Q: What does r²SCAN give for interfacial S at coincident Ru(0001)/TaN(0001) (WC type, N-terminated) (solute at an Ru site, 1.0 Å from the interface plane, 1.01 nm² of interface per solute atom, matching 16:13 surface unit cells, rotated 13.9°, TaN at 2.2% and 2.2% strain) (remark: not checked against measurements; an idealized interface, with no sites tried inside the TaN)?
A: The E_seg vs. substitutional solute in bulk Ru (E_seg < 0: segregation favored) is -0.63 eV.